DFT results

At the ωB97M-V/SMD//B3LYP-D4 with no outer waters level, [Mn(C6H4O2)2(H2O)]²⁻(aq) (distorted trigonal bipyramidal, sextet, ligand bound by 4 phenolic O; ligand, in any protonation state: catecholate) shows a lowest Wiberg bond order from Mn to the ligand's phenolic O of 0.19, a highest Wiberg bond order from Mn to the ligand's phenolic O of 0.25 and a Wiberg bond order between Mn and coordinated water of 0.09.